Calculated properties

At the the Boltzmann equation for a metal (on r2SCAN's electron-phonon coupling, with PBEsol's spin-orbit correction) level, ZrW$_7$ (P4/mmm) (spin-orbit: if heavy) shows a phonon-limited resistivity at 300 K in r2SCAN, with any correction for spin-orbit coupling of 7.49 μΩ cm, a phonon-limited resistivity at 300 K along the best direction of 7.42 μΩ cm, a ratio of the highest to the lowest resistivity by direction of 1.03, a mean free path of electrons at 300 K in r2SCAN, with any correction for spin-orbit coupling of 18.2 nm, a Drude lifetime of the electrons at 300 K in r2SCAN, with any correction for spin-orbit coupling of 19.6 fs and a resistivity at 300 K of a square wire 8 nm wide in r2SCAN, with any correction for spin-orbit coupling of 22.1 μΩ cm.
At the DFT (r2SCAN) level, AlSi$_3$C$_3$N(013) (Pm) shows a surface energy of 2.7 J/m².
At the Boltzmann equation in the hybrid HSE06 level, TlMn$_2$S$_4$ (P2/m) (remark: without scattering by electrons or spins, k-mesh untested; metallic, and in good metals electrons carry most of the heat; the lattice part leaves out scattering by electrons, so may be too high) shows a ratio of the best direction's lattice thermal conductivity to the worst's at 300 K by the Boltzmann equation in HSE06 of 14.63, a lattice thermal conductivity in its worst direction at 300 K by the Boltzmann equation in HSE06 of 0.25 W/(m K), a mean lattice thermal conductivity at 300 K by the Boltzmann equation in HSE06 of 1.85 W/(m K) and a mean lattice thermal conductivity in HSE06 at 300 K in grains of 50 nm of 1.6 W/(m K).
According to DD-r2SCANH with spin-orbit coupling, ZnBeSe$_2$ (I$\bar{4}$2d) has a calculated band gap of 3.9 eV.
According to Boltzmann equation in the hybrid HSE06, Mg$_2$Si$_5$N$_8$ (Cc) has a share of the lattice thermal conductivity that is tunnelling between modes at 300 K by the Boltzmann equation in HSE06 of 7.15 %, a ratio of the best direction's lattice thermal conductivity to the worst's at 300 K by the Boltzmann equation in HSE06 of 1.76, a lattice thermal conductivity in its worst direction at 300 K by the Boltzmann equation in HSE06 of 7.84 W/(m K), a mean width of the phonons, as a share of their frequency, at 300 K by the Boltzmann equation in HSE06 of 1.27 %, a mean lattice thermal conductivity at 300 K by the Boltzmann equation in HSE06 of 10.65 W/(m K) and a mean lattice thermal conductivity in HSE06 at 300 K in grains of 20 nm of 3.31 W/(m K).
At the hybrid DFT (HSE06) level, ordered LiSn$_{0.5}$Si$_{0.5}$S$_2$ (I$\bar{4}$2m) (carriers: holes) shows a hole mass in HSE06, in the lightest direction of 0.59 mₑ, a hole mass in HSE06, in the heaviest direction of 0.71 mₑ, an assured density-of-states mass of the holes in HSE06 of 1.80 mₑ, a complexity factor of the holes in HSE06 of 4.9, an assured complexity factor of the holes in HSE06 of 4.9 and a least vertical distance from the holes' band to the next, near its edge, in HSE06 of 0.41 eV.
At the hybrid DFT (HSE06) level, Cd2Zn2Te3Se (C2) shows a calculated least direct gap of 1.68 eV, a density of 5.58 g/cm³ and an energy above competing phases of 26 meV/atom.
At the DFT (r2SCAN) level, ScInSn (Cmcm) shows a density of 6.45 g/cm³, an energy above competing phases of 98 meV/atom, a cohesive energy of 3.62 eV/atom and a states at Fermi level of 0.46 per eV per atom.
At the hybrid DFT (HSE06) level, Cu$_2$AlBSe$_4$ (I$\bar{4}$) shows a calculated least direct gap of 2.64 eV.
According to DFT (r2SCAN), Hf$_2$AuAl$_3$ (R$\bar{3}$m) has a density of 10.19 g/cm³, an energy above competing phases of -22 meV/atom, a cohesive energy of 5.08 eV/atom and a states at Fermi level of 0.44 per eV per atom.
According to Boltzmann equation in r2SCAN+U, NbV2O6 (P1) (remark: without scattering by spins) has a ratio of the best direction's lattice thermal conductivity to the worst's at 300 K by the Boltzmann equation in r2SCAN+U of 1.23, a lattice thermal conductivity in its worst direction at 300 K by the Boltzmann equation in r2SCAN+U of 7.83 W/(m K) and a mean lattice thermal conductivity at 300 K by the Boltzmann equation in r2SCAN+U of 8.84 W/(m K).
According to Boltzmann equation in r2SCAN+U, with Sr's mass set to 137.3, SrFe(PO4)F2 (P21/c) (temperature: 300, mass of: Sr, mass: 137.3) (remark: without scattering by spins) has a lattice thermal conductivity along b at 300 K by the Boltzmann equation in r2SCAN+U, with one element's mass changed of 0.73 W/(m K) and a lattice thermal conductivity along c at 300 K by the Boltzmann equation in r2SCAN+U, with one element's mass changed of 1.50 W/(m K).